First-principles data

## C16H20Cl2NiO10 in No. 2
r2SCAN+rVV10 results
O 2p orbital occupancy per atom: 4.8
mean energy of the filled oxygen 2p states measured from the valence band edge: -4.65 eV
Cl 3p orbital occupancy per atom: 5.1
mean energy of the filled chlorine 3p states measured from the valence band edge: -3.17 eV